Computed values

1. monoclinic Fe<sub>2</sub>IrRh<sub>3</sub>Pt<sub>3</sub> intermetallic in Cm: r2SCAN meta-GGA (remark: not the ground state) density of states within about 0.2 eV of the Fermi level 1.032 states/eV per atom, spin polarisation near the Fermi level 0.36 %, largest spin moment on one atom 3.304 μB
2. CuGeOS in P4/nmm: DFT-LDA density of states within about 0.2 eV of the Fermi level 0.346 states/eV per atom
3. rhombohedral HfTi<sub>3</sub>C<sub>2</sub>N<sub>2</sub> in R-3m: DFT (PBEsol) density of states within about 0.2 eV of the Fermi level 0.324 states/eV per atom, shear modulus (Hill average) 196.8 GPa, Young's modulus (Hill average) 476.1 GPa, elastic constant C11 529.5 GPa, elastic constant C12 141.1 GPa, elastic constant C13 151.7 GPa
4. orthorhombic Hf<sub>2</sub>ZrTi<sub>3</sub>Ge<sub>2</sub>Si in Amm2: vdW-DF-cx density of states within about 0.2 eV of the Fermi level 0.555 states/eV per atom
5. tetragonal VRh<sub>6</sub>In intermetallic in P4/mmm: DFT (PBEsol) density of states within about 0.2 eV of the Fermi level 1.005 states/eV per atom, shear modulus (Hill average) 115.5 GPa, Young's modulus (Hill average) 299.9 GPa, elastic constant C11 359.2 GPa, elastic constant C12 201.3 GPa, elastic constant C13 191.4 GPa
6. trigonal chromium titanium tungsten nitride (Cr<sub>2</sub>TiW<sub>2</sub>N<sub>5</sub>) in P3m1: DFT (PBEsol) density of states within about 0.2 eV of the Fermi level 0.571 states/eV per atom, spin polarisation near the Fermi level 0.31 %, largest spin moment on one atom 0.365 μB
7. tetragonal HfRhIn<sub>5</sub> intermetallic in P4/mmm: HSE06 hybrid DFT density of states within about 0.2 eV of the Fermi level 0.337 states/eV per atom, shear modulus (Hill average) 37.32 GPa, Young's modulus (Hill average) 98.91 GPa, elastic constant C11 159.9 GPa, elastic constant C12 50.33 GPa, elastic constant C13 68.90 GPa
8. Ir2PtNi in Cmcm: WC (remark: doubtful: the average over energy may be far from the value at the Fermi level itself, and can even change the other way) density of states within about 0.2 eV of the Fermi level 1.384 states/eV per atom